Computed values

With DFT (PBEsol), we obtain for a neutral C interstitial in Ge3C (space group P63mc) (32-atom cell) a density of states N(E) averaged over approximately EF ± 0.4 eV of 0.235 states/eV per atom. Calculations on a sheet of BiSb3O2S4 with SCAN (remark: doubtful) yield an electron affinity of 3.60 eV.